Simulation summary

ScRuSn$_5$ intermetallic (P4/mmm, No. 123); PET-OMat-S (machine-learned potential); E$_f$ -0.18 eV per atom
magnesium lead sulfide MgPb$_3$S$_4$ (R-3m, No. 166); PBEsol; E$_f$ -0.74 eV per atom
tungsten palladium gallium sulfide W$_4$PdGaS$_8$ (F-43m, No. 216); r2SCAN; E$_f$ -0.62 eV per atom
RbBi2NbSe6 (C2/m); mBEEF (remark: doubtful: it includes the strain energy of another functional's geometry); E$_f$ -0.53 eV per atom
TiBi intermetallic (P2$_1$3, No. 198); mBEEF; E$_f$ -0.20 eV per atom
Nb$_4$W$_2$RuCu intermetallic (R-3m, No. 166); SevenNet-0 (machine-learned potential); E$_f$ -0.03 eV per atom
titanium manganese cobalt silicide TiMnCo$_4$Si$_2$ (P4/nmm, No. 129); SevenNet-0 (machine-learned potential); E$_f$ -0.58 eV per atom
MoNi$_3$ intermetallic (Pm-3n, No. 223); HSE06; E$_f$ 0.09 eV per atom
MgRuIn intermetallic (Amm2, No. 38); PBEsol; E$_f$ -0.03 eV per atom
Ta3GeN (Cmcm); LDA (remark: doubtful: it includes the strain energy of another functional's geometry); E$_f$ -0.85 eV per atom
MnFe$_3$Ga$_4$ intermetallic (R3, No. 146); PET-OMat-S (machine-learned potential); E$_f$ -0.07 eV per atom
Ca3Ti2O7 (I4/mmm); r2SCAN; E$_f$ -3.37 eV per atom; vs experimental value: Ca3Ti2O7 (Cmc21): formation enthalpy = -4004 kJ/mol (298 K)